- dissociative electron ionisation of an isolated GaCl<sub>2</sub>(OH<sub>2</sub>) molecule giving neutral GaCl(OH<sub>2</sub>), Cl⁺ and 2 outgoing electrons: B2GP-PLYP-D3(BJ)//ωB97X-D3(BJ) (remark: not checked against measurements) thermodynamic threshold energy at 0 K 15.18 eV
- the gas-phase dissociative electron attachment e⁻ + BBr3(CO) → BBr3⁻ + CO: B2GP-PLYP-D3(BJ)//ωB97X-D3(BJ) (remark: not checked against measurements) thermodynamic threshold energy at 0 K -0.79 eV
- the gas-phase dissociative electron attachment e⁻ + CH2=C=O → CO + CH2⁻, parent molecule: ketene: CCSD(T)//ωB97X-D3(BJ) (remark: not checked against measurements) thermodynamic threshold energy at 0 K 2.63 eV
- dissociative (e, 2e) ionisation of an isolated Cu(allyl) molecule into allyl⁺ and atomic copper: CCSD(T)//ωB97X-D3(BJ) (remark: not checked against measurements) thermodynamic threshold energy at 0 K 10.04 eV